DFT results

We ran r2SCAN on ordered Mg0.75Zn0.25Se (P-43m, #215) and found that its binding energy of a hydrogen-like donor is 55.0 meV, its orbital radius of a hydrogen-like donor is 17.8 Å and its static permittivity that screens a point charge is 7.4.